compound, case, method, remark, result
a-HfO2 with a surface OH coverage of 6.7 per nm², "reaction [C3H4F3S]* + HfCl4 → Cl* + [C3H4F3S]HfCl3 at a full inhibitor layer of CF3C2H4SH (bound by CF3C2H4SH + OH* → C3H4SF3* + H2O; 3.3 per nm²), less one molecule per cell,, 1.19 nm² cell", HSE06-D3(BJ)//r2SCAN+rVV10, not checked against measurements; in the adsorbed product the ligand only bridges to the surface; one patch of a glass that a learned potential made, reaction energy (from the separated reactants to the adsorbed products) -0.67 eV
clean (100) surface of TiN, "reaction C6H18NSi2* → CH3* + C5H15NSi2* at a full inhibitor layer of hexamethyldisilazane (bound by SiMe3(NHSiMe3) → Si2C6H18N* + ½ H2; 1.7 per nm²), 1.78 nm² cell", r2SCAN+rVV10, an unconfirmed saddle; the saddle may be that of another motion, Si-C distance at the transition state (a bond that the reaction breaks) 2.01 Å; lower bound on the transition state's imaginary frequency 165 cm-1